Computed values

## initially bare amorphous HfO2, then modified (O replaced by 2 Cl: 2.5 per nm²), recoil ejection of HfCl from the surface, kick along the outward normal to the group HfCl as a whole with ligands that it shared with its neighbours, which has 3 Hf-O, 3 Hf-Cl and 1 Cl-Hf bonds to the surface and whose Hf lies 3.63 Å below the highest atom, 1.19 nm² cell at 0 K, one trajectory after a recoil of 19.79 eV, the departing fragment being the kicked atoms with any ligands that hung on them, less any that have broken away
r2SCAN molecular dynamics results
remark: may be off, as the trajectory didn't conserve energy well; a learned potential made the glass
kinetic energy of the departing fragment along the normal (at 410.27 fs): 1.51 eV
kinetic energy of the departing fragment along the normal (at 452.27 fs): 1.25 eV
kinetic energy of the departing fragment along the normal (at 506.12 fs): 0.92 eV

## (0001) surface of β-Si3N4 bearing 6.0 NH2 and 6.0 NH per nm², recoil ejection of N from the surface, kick along the outward normal to the N atom, which has 3 N-Si bonds to the surface and lies 2.10 Å below the highest atom, 1.50 nm² cell at 0 K, one trajectory after a recoil of 13.11 eV, the departing fragment being the kicked atoms with any ligands that hung on them, less any that have broken away
r2SCAN molecular dynamics results
kinetic energy of the departing fragment along the normal (at 4.08 fs): 11.68 eV
kinetic energy of the departing fragment along the normal (at 8.67 fs): 7.60 eV
kinetic energy of the departing fragment along the normal (at 13.68 fs): 3.72 eV
kinetic energy of the departing fragment along the normal (at 23.83 fs): 1.16 eV
kinetic energy of the departing fragment along the normal (at 38.83 fs): 0.51 eV
kinetic energy of the departing fragment along the normal (at 67.33 fs): 0.07 eV

## α-cristobalite SiO2(101) with 4.9 single silanols per nm², then modified (added HF: 3.7 per nm²), recoil ejection of HF from the surface, kick along the outward normal to the group HF as a whole, which has no covalent bonds to the surface and whose F lies 0.45 Å below the highest atom, 1.63 nm² cell at 0 K, one trajectory after a recoil of 1.359 eV, the departing fragment being the kicked atoms with any ligands that hung on them, less any that have broken away
r2SCAN molecular dynamics results
remark: may be off, as the trajectory didn't conserve energy well
kinetic energy of the departing fragment along the normal (at 14.8 fs): 1.28 eV
kinetic energy of the departing fragment along the normal (at 28.3 fs): 1.25 eV
kinetic energy of the departing fragment along the normal (at 43.3 fs): 1.10 eV
kinetic energy of the departing fragment along the normal (at 59.8 fs): 0.86 eV
kinetic energy of the departing fragment along the normal (at 79.3 fs): 0.61 eV
kinetic energy of the departing fragment along the normal (at 101.8 fs): 0.38 eV